Simulation summary

TM run on tetragonal AgCu2Ni (I4/mmm, no. 139), (100) surface plane, 9.3 Å slab finished: theoretical electronic band gap = 0.00 eV
HSE run on monoclinic ordered CdS0.25Se0.75 (C2/m, no. 12), (010) surface plane, 7.9 Å slab finished: theoretical electronic band gap = 0.90 eV
HSE run on tetragonal Ta5W (P4/mmm, no. 123) finished: theoretical electronic band gap = 0.00 eV
GGA-PBEsol run on tetragonal CuRhTi6 (I4/mmm, no. 139), (100) surface plane, 8.5 Å slab finished: theoretical electronic band gap = 0.00 eV
r²SCAN run on rhombohedral HfMoNbO6V (R3, no. 146) (remark: doubtful: the run may have ended in a false, metastable or unconverged electronic or spin state) finished: theoretical electronic band gap = 0.00 eV
PBEsol+SOC run on hexagonal Fe3Sn (P6_3/mmc, no. 194), (10-10) surface plane, 4.6 Å slab finished: theoretical electronic band gap = 0.00 eV
HISS run on trigonal Br6CdSbTl (P312, no. 149), (11-20) surface plane, 14.3 Å slab finished: theoretical electronic band gap = 4.04 eV
HSE run on monoclinic CdK4PbSnZn (Cm, no. 8) finished: theoretical electronic band gap = 0.44 eV
HSE run on orthorhombic Rh3ScY2 (Cmmm, no. 65), (100) surface plane, 9.4 Å slab finished: theoretical electronic band gap = 0.00 eV
GGA-PBEsol run on cubic IrNaSnTi (F-43m, no. 216) finished: theoretical electronic band gap = 0.86 eV
r²SCAN run on trigonal InSnY (P3m1, no. 156), (11-20) surface plane, 6.9 Å slab finished: theoretical electronic band gap = 0.00 eV
optB88-vdW run on cubic CoHfMnNb (F-43m, no. 216), (110) surface plane, 4.3 Å slab finished: theoretical electronic band gap = 0.00 eV
MS-B86bl run on trigonal Rh3Y2Zr (P-3m1, no. 164), (10-10) surface plane, 12.2 Å slab finished: theoretical electronic band gap = 0.00 eV
HSE run on monoclinic Cu5Ge (C2/m, no. 12) finished: theoretical electronic band gap = 0.00 eV
r²SCAN run on tetragonal BaFRhSb (P4/nmm, no. 129) finished: theoretical electronic band gap = 0.00 eV
HSE run on monoclinic Cu2In5Sr (C2/m, no. 12), (001) surface plane, 8.1 Å slab finished: theoretical electronic band gap = 0.00 eV
HSE12 run on monoclinic CoCu10Ru (Cm, no. 8) finished: theoretical electronic band gap = 0.00 eV
mBEEF run on rhombohedral CHfSZr (R3m, no. 160) finished: theoretical electronic band gap = 0.00 eV
DD-r2SCANH run on BiSbOS2 (Cm) finished: theoretical electronic band gap = 2.06 eV
HISS run on cubic Ru12W (Im-3, no. 204) finished: theoretical electronic band gap = 0.00 eV
HSE run on beta-lead dioxide (P4_2/mnm, no. 136), (001) surface plane, 6.8 Å slab finished: theoretical electronic band gap = 1.27 eV; vs experiment: bulk PbO2 (β, P42/mnm): optical gap 1.7 eV
HSE run on tetragonal Ba2Zn (I4/mmm, no. 139), (110) surface plane, 5.7 Å slab finished: theoretical electronic band gap = 0.00 eV
r²SCAN run on monoclinic Ca2RuSi2 (C2/m, no. 12), (010) surface plane, 4.3 Å slab finished: theoretical electronic band gap = 0.00 eV
r2SCAN+SOC run on tetragonal Ga2MoNb2 (P4/mbm, no. 127), (101) surface plane, 10.9 Å slab finished: theoretical electronic band gap = 0.00 eV